Compound	Space group	Theory	Electronic permittivity by r2SCAN
BeTh2O4Se	Pbcm, No. 57	r2SCAN	5.60